Calculated properties

A Co dopant on a Si site (Co<sub>Si</sub>) in 3C-silicon carbide (#216) (neutral, 1 unpaired electron) was studied in r2SCAN meta-GGA (remark: rough, as its spin state depends on the k-points), where its off-center displacement of Co equals 0.03 Å.